Calculated properties

Calculations on the (11-20) surface of Mg2Pd3Sn intermetallic (No. 164) (11.3 Å thick film) with r2SCAN meta-GGA yield a work function of 4.28 eV.
Calculations on the Ti4C2SbP(11-20) surface (No. 187) (7.9 Å thick film) with r2SCAN+SOC yield a work function of 4.11 eV.
With HSE06 hybrid DFT, we obtain for the (100) surface of SrPt2ZnGe (I-4m2) (6.5 Å film) a work function of 3.85 eV.
Calculations on the (110) surface of AuInSb (gold indium antimonide) (No. 216) (9.4 Å thick film) with DFT (PBEsol) yield a work function of 4.33 eV.